r²SCAN+D3(BJ) gives Ca<sub>2</sub>MgInO (P4/mmm, #123) (remark: doubtful: the cell and its end members may not have kept one structure) a Ca<sub>3</sub>InO–Mg<sub>3</sub>InO mixing energy (Pm-3m endmembers as reference) of -17.27 meV atom⁻¹.

r²SCAN+D3(BJ) gives CaMg<sub>2</sub>InO (P4/mmm, #123) (remark: doubtful: the cell and its end members may not have kept one structure) a Ca<sub>3</sub>InO–Mg<sub>3</sub>InO mixing energy (Pm-3m endmembers as reference) of 21.47 meV atom⁻¹.